PW91 predicts that Au₅CuSn₆ intermetallic in P3̄m1 (remark: doubtful) has a D(E) averaged from about 0.4 eV below to about 0.4 eV above EF of 0.330 states/eV per atom.
SCAN predicts that the zirconium tantalum carbide ZrTa₂C₃ in P3̄m1 has a D(E) averaged from about 0.4 eV below to about 0.4 eV above EF of 0.278 states/eV per atom.
DFT (PBEsol) predicts that Zr6CoAlGa in P-6 has a D(E) averaged from about 0.4 eV below to about 0.4 eV above EF of 1.036 states/eV per atom and a mixing energy relative to Zr₆CoAl₂ and Zr₆CoGa₂ in the P6̄2m structure of -0.031 meV per atom.
DFT (PBEsol) gives the Co_{Fe} defect in CuAl2-type FeZr₂ (1 out of 8) a D(E) averaged from about 0.4 eV below to about 0.4 eV above EF of 1.089 states/eV per atom.
DFT (PBE) predicts that Mn substituting for Ni in CoNiSi4 in P4/mmm (1 in 4) has a D(E) averaged from about 0.4 eV below to about 0.4 eV above EF of 0.342 states/eV per atom, a spin polarisation of the electronic states near the Fermi level of -5.29 %, a total spin moment ms of the cell of 0.426 μB and a largest local spin magnetic moment μ_spin of 0.348 μB.
LAK gives the Mo_{V} defect in tantalum vanadium carbide TaVC in P3̄m1 (1 out of 8) a D(E) averaged from about 0.4 eV below to about 0.4 eV above EF of 0.373 states/eV per atom.
DFT-LDA gives HfZr2TiN4 in P2/m (under +1.2% of biaxial strain in the (001) plane ({0001} on the underlying hexagonal axes)) a D(E) averaged from about 0.4 eV below to about 0.4 eV above EF of 0.366 states/eV per atom.
DFT (PBEsol) gives the lanthanum ruthenium phosphide LaRu₂P₂ in I4/mmm a D(E) averaged from about 0.4 eV below to about 0.4 eV above EF of 0.506 states/eV per atom.